Simulation summary

crystal	symmetry	functional	remark	mixing energy relative to Nb3AlCN3 and Ta3AlCN3 in the Pmm2 structure [meV/atom]
Ta2NbAlCN3	Pmm2	r²SCAN	doubtful: the cell and its end members may not have kept one structure	-20.72